Calculated properties

1. WMoAl2N4 (P3m1, no. 156), (11-20) face, 6.0 Å film: PBEsol ionization energy 4.10 eV
2. BaCa3La2Nb2O12 (Pm): SevenNet-0+D3(BJ) (machine-learned potential) energy of formation -3.07 eV/atom